DFT results

rock-salt ZrN (space group Fm-3m), compare: structure by RPBE against the same structure relaxed again => RPBE energy relative to the lower-energy structure reported for its trial 5 meV atom⁻¹